DFT results

We ran DFT-HSE06 on orthorhombic P₄N₆O [Pnnm, no. 58] and found that its calculated lowest direct bandgap is 6.360 eV. When tetragonal strontium lead tin oxide SrPbSn₂O₆ [I4̄2m, no. 121] (+3% biaxial strain in the (100) plane, other dimensions held) is calculated with DFT-HSE06, the calculated band gap is 2.47 eV.